* aluminum (Fm-3m), cleavage along a (111) plane doped with Sb at Al sites, 3.63 Sb atoms/nm² (1 per 4 primitive surface cells), charge-neutral supercell, cleaved between atomic layers 2.30 Å apart: r2SCAN (remark: not checked against measurements) energy per unit cross-sectional area to cleave into two relaxed surfaces 1.019 J m-2